Fe2IrNi (P2/m)
functional: GGA-PBEsol
remark: not the ground state
average Ir-site bond length (12 nearest neighbors): 2.556 Å

RhCoIr2 intermetallic (C2/m)
functional: GGA-PBEsol
remark: not the ground state
average Ir-site bond length (12 nearest neighbors): 2.649 Å